Calculated properties

compound	space group	case	functional	work function [eV]
Na2Cu2CrTe4	C2/m	(010) surface, 5.9 Å film	DFT-PBEsol	4.08
rhombohedral intermetallic SrAg2Zn	R-3m, No. 166	(11-20) surface plane, 4.5 Å thin film	DFT-PBEsol	3.61
monoclinic hafnium nickel phosphide (Hf2NiP)	P2_1/m, No. 11	(010) surface plane, 3.6 Å thin film	hybrid DFT (HSE06)	3.64
intermetallic W2Mo	-	slab cut parallel to the (101) plane, ~12 Å slab cut parallel to {310} of the cubic parent structure, with Ta occupying the outermost W sites	optB86b-vdW	4.01
cubic Ti6CSb2	Fm-3m, No. 225	(101) surface plane, 19.1 Å thin film	BEEF-vdW	4.13
orthorhombic intermetallic CaPtAl	Pbcm, No. 57	(010) surface plane, 11.3 Å thin film	DFT-PBEsol	3.48
cubic calcium platinum silicide (CaPtSi)	P2_13, No. 198	(001) surface plane, 6.3 Å thin film	DFT (r2SCAN)	3.82
tetragonal SnNi6TeSe	I4mm, No. 107	(100) surface plane, 3.7 Å thin film	DFT-PBEsol	4.53
tetragonal intermetallic VNi	P4/nmm, No. 129	(100) surface plane, 8.8 Å thin film	hybrid DFT (HSE06)	3.90
AgCrTe2	R-3m	(11-20) surface, 5.9 Å film	DFT (LDA)	5.07
tetragonal intermetallic NbRh5In4	P4/mmm, No. 123	(110) surface plane, 8.6 Å thin film	hybrid DFT (HSE06)	4.46
PdNb2Te6	-	Mo substituting for Nb in a sheet, 1 in 6	hybrid DFT (HSE06)	4.73